{"formula": "Ca2Ir3O8 (calcium iridium oxide)", "sg": "#166", "case": "silver substitutional on calcium (Ag_Ca), 1 in every 4 substituted", "xc": "DFT-r2SCAN", "density of states within about 0.4 eV of the Fermi level [states/eV per atom]": 0.603}
{"formula": "TaMo3S6Se2", "sg": "P-6m2", "case": "neutral Se vacancy, 48-atom cell", "xc": "r²SCAN+D3(BJ)", "mean outward shift of the defect site's first shell of neighbours [Å]": -0.102, "largest shift of a host atom [Å]": 0.148}
{"formula": "Ti3GaN (titanium gallium nitride)", "sg": "#127", "xc": "DFT-PBEsol", "volume [Å³ per atom]": 13.4}
{"formula": "CaZrO3 (calcium zirconate)", "sg": "#161", "case": "(11-20) surface, 8.4 Å thick film", "xc": "HSEsol", "calculated band gap [eV]": 5.12}
{"formula": "Al2BAs3", "sg": "#44", "xc": "DFT-HSE06", "calculated widest gap near the Fermi level [eV]": 1.630, "calculated gap between filled and empty levels [eV]": 1.630}
{"formula": "Li6AsSb", "sg": "P-6m2", "case": "(11-20) surface, 11.2 Å film", "xc": "rVV10", "remark": "doubtful: it includes the strain energy of another functional's geometry", "surface energy [J/m²]": 0.66}
{"formula": "ordered TiPtGe0.5Si0.5", "sg": "#160", "case": "hafnium substitutional on titanium (Hf_Ti) (site 1 of 4), doped with 25% hafnium", "xc": "HISS", "calculated widest gap near the Fermi level [eV]": 1.780, "calculated gap between filled and empty levels [eV]": 1.780}
{"formula": "V2Ni9Ge", "sg": "P4/mmm", "case": "neutral Ni vacancy (site 2 of 4), 48-atom cell, from the pure elements", "xc": "DFT-r2SCAN", "defect formation energy [eV]": 1.92}